First-principles data

- FeRuGa [Amm2]: HSE06 hybrid DFT net magnetic moment 1.26 μB/atom